Ag (Fm-3m), (001) surface, 6.1 Å film; EAM (force field); surface energy σ: 0.70 J/m² [observed: Ag (Fm-3m): mean surface energy 1.14 J/m² (crystal-vapor)]